Simulation summary

At the PBEsol level, a substitutional lithium impurity (14-fold site) in A15 Cr (1 out of 32) shows a substitution energy E_sub of 2.18 eV.

According to vdW-DF3-opt1, a bromine dopant on a carbon site in MAX-phase Ti2GaC (1 out of 8) (remark: doubtful: it includes the strain energy of another functional's geometry) has a substitution energy E_sub of 3.33 eV.

According to r2SCAN, a phosphorus dopant on a carbon site in TaMo3C2N2 (P-6m2) (1 out of 8) has a substitution energy E_sub of 0.15 eV.

According to HSE06+D3(BJ), an indium dopant on a gallium site (site 2 of 2) in γ-GaSe (R3m) (1 out of 14) (remark: doubtful: it includes the strain energy of another functional's geometry) has a substitution energy E_sub of 0.25 eV.

At the SOGGA11 level, a lithium dopant on a zinc site in ordered Zr0.5Ti0.5Zn2 (F-43m) (1 out of 16) (remark: doubtful: it includes the strain energy of another functional's geometry) shows a substitution energy E_sub of -0.08 eV.

At the SOGGA level, a silicon dopant on a carbon site in LaRu2Zn2C (P4/mmm) (1 out of 4) (remark: doubtful: it includes the strain energy of another functional's geometry) shows a substitution energy E_sub of -0.26 eV.

According to r2SCAN, a calcium dopant on a titanium site in karrooite (MgTi2O5) (Cmcm) (1 out of 12) has a substitution energy E_sub of 6.60 eV.

At the PBEsol level, a mercury dopant on an aluminum site (next to 5 Al and 6 Cu) in eta2-AlCu (C2/m) (1 out of 15) shows a substitution energy E_sub of 0.64 eV.

At the PBEsol level, a barium dopant on a lanthanum site in LaNi2In (P6_3/mmc) (1 out of 8) (remark: doubtful) shows a substitution energy E_sub of 1.10 eV.

At the PET-OMat-S (machine-learned potential) level, Si substituting for Mg in MgGeP2 (I-42d) (1 in 8) shows a substitution energy E_sub of 1.95 eV.

At the r2SCAN level, a bismuth dopant on a tin site in Cs2SnCl2At2 (I4/mmm) (1 out of 5) (remark: doubtful) shows a substitution energy E_sub of 1.42 eV.

At the r2SCAN level, Pd substituting for Rh in V4Rh4Co (I4/mmm) (1 in 12) shows a substitution energy E_sub of 0.62 eV.